reaction Ru(dmbd)(CO)3* → Ru(dmbd)(CO)2* + CO* on Ru(0001) precovered with 1.3 dmbd per nm², 1.59 nm² cell, dmbd: 2,3-dimethylbutadiene by harmonic transition-state theory on optB88-vdW//rev-vdW-DF2 (remark: the same calculation in rev-vdW-DF2 missed its lab check on clean surfaces' barriers; may be too fast, as any rise to the separated fragments isn't counted) => base-10 logarithm of the reaction probability per incident gas molecule at 300 °C, if not blocked by the layer 0.0
non-crystalline InGaZnO₄ formed by cooling at 3 kelvin per picosecond, O atom (bonded to 1 In, 1 Ga and 1 Zn; 2.74 Å from the defect) at an O vacancy (charge 0; the missing O was bonded to 2 Ga and 1 Zn; nearest metals Ga at 1.4 Å, Zn at 1.4 Å, Ga at 2.1 Å, Zn at 3.5 Å and Zn at 3.6 Å) by r²SCAN (remark: such values missed their lab check; a learned potential made the glass) => C_Q(¹⁷O) 5.39 MHz, asymmetry parameter of the nuclear quadrupole interaction 0.04